First-principles data

According to mBEEF, Zn₂V₃O₈ (C2/m, monoclinic) has a largest spin moment on one atom of 1.155 μB.
At the HSE06 hybrid DFT level, a lanthanum cobaltite(100) slab (Pnma, orthorhombic) (t_film = 8.0 Å) shows a largest spin moment on one atom of 1.897 μB.
At the TM level, SrCaMnSe₃ (Cmcm, orthorhombic) (remark: not the ground state) shows a largest spin moment on one atom of 4.190 μB.
According to PBEsol+U, Ba6Ni5O15 (R32) has a largest spin moment on one atom of 1.719 μB.